Ga2At3 (space group I4_1/amd) | PET-MAD-S 1.6 (machine-learned potential) | formation energy -0.3 eV/atom
Cd3Zn3S2Te4 (space group Cm) | GGA-PBEsol (remark: without LO-TO splitting) | highest-frequency Γ mode without LO–TO splitting 280 cm⁻¹
Sn4STe3 (space group R-3m) | GGA-PBEsol (remark: without LO-TO splitting) | highest-frequency Γ mode without LO–TO splitting 184 cm⁻¹
Cd2PdCuP2 (space group P-6m2) | r²SCAN | formation energy -0.1 eV/atom
Nb3TaMo4 (space group P4/mmm) | r²SCAN | density of states within about 0.2 eV of the Fermi energy 0.572 states/eV per atom
Ag4Au2TaNbSe3S5 (space group Pm) | r²SCAN | average nearest-neighbor distance around S (CN = 4) 2.479 angstrom | average nearest-neighbor distance around Se (CN = 4) 2.592 angstrom
FeNi2HgN (space group P4/mmm), on the lattice of FeNi2ZnN | r²SCAN | average distance from each atom to its closest neighbor 2.031 angstrom | mean Hg-site bond distance (CN = 12) 2.661 angstrom
CsRbZn2P2 (space group P-3m1) | GGA-PBEsol | volume per atom 26 Å³/atom
Mg2HfZrCu4 (space group P4/mmm) | PET-MAD-S 1.6 (machine-learned potential) | formation energy -0.2 eV/atom
CdIrF6 (space group R-3) | r²SCAN | arithmetic mean of the Voigt and Reuss shear moduli 13.34 GPa | E_Hill 34.72 GPa | single-crystal elastic constant C11 38.68 GPa | single-crystal elastic constant C12 15.54 GPa | single-crystal elastic constant C13 27.88 GPa | single-crystal elastic constant C33 60.29 GPa
Sc2CS (space group R3m) | GGA-PBEsol | single-crystal elastic constant C44 70.16 GPa | Poisson's ratio (Voigt–Reuss–Hill average) 0.240 | longitudinal sound speed in the polycrystalline material 8.070 km/s | polycrystalline shear wave velocity 4.720 km/s | Debye temperature (elastic) 633.3 K
HfSnSe4 (space group P-3m1), 1 + 1 superlattice | r2SCAN+rVV10 | volume per atom 26 Å³/atom